Computed values

SnZnS2 in R3m, rhombohedral, biaxially strained by +2.4% in the (0001) plane, cell otherwise fixed / HSE06@PBE / computed E_g (direct): 1.406 eV
H2PtO2 in P-3m1 / DFT (LDA) / near-Fermi-level density of states (DOS, window half-width ≈ 0.2 eV): 0.346 states/eV per atom